{"compound": "Ga6ScAlO12", "space_group": "R-3", "method": "GFN1-xTB (tight binding)", "VRH shear modulus G [GPa]": 28.50, "E_Hill [GPa]": 79.68, "single-crystal elastic constant C11 [GPa]": 161.5, "single-crystal elastic constant C12 [GPa]": 105.6, "single-crystal elastic constant C13 [GPa]": 110.4, "single-crystal elastic constant C33 [GPa]": 207.4}
{"compound": "L10 CuAu", "system": "uniaxial strain ε = +1% along [110]", "method": "EAM (force field)", "remark": "without LO-TO splitting", "highest phonon wavenumber at q = 0 (without LO–TO splitting) [1/cm]": 197}